DFT results

At the r2SCAN level, the Y-Co-Cu compound Y3Co7Cu2 (R-3m) shows a density ρ of 7.529 g/cm³, a mean distance to the closest neighbouring atom of 2.560 Å, a unit-cell edge length a of 4.902 Å, a unit-cell edge length c of 25.64 Å and a ⟨dNN⟩ (Cu site, 12-fold coordination) of 2.668 Å.
According to r2SCAN, the Ti-Nb-Mn compound TiNb2Mn3 (P4/mmm) (uniaxial [001] strain of +3.6%) has a calculated Eg of 0.00 eV.
At the r2SCAN level, the uranium copper phosphide UCuP2 (P4/nmm) shows a mean atomic volume of 17.1 Å³/atom.
At the r2SCAN level, ordered Ge3Sn0.5Si1.5C3 (Pm) (-1% (001) biaxial strain) shows a mean atomic volume of 13.9 Å³/atom.
At the rVV10 level, C2H18HgN2O12S2 (P-1) (P = 1 GPa) (remark: doubtful: the cell isn't fully relaxed) shows a mean atomic volume of 9.0 Å³/atom.
According to HSEsol, the Nb-W-Cu-Rh compound NbWCu2Rh2 (Imm2) has a mean atomic volume of 13.7 Å³/atom.
At the r2SCAN level, the mercury gallium selenide HgGaSe2 (I4/mcm) (P = 2 GPa) shows a calculated Eg of 0.00 eV.
At the GAM level, CdHg2S2Se (R3m) (-1.5% (0001) biaxial strain) shows a mean atomic volume of 28.7 Å³/atom.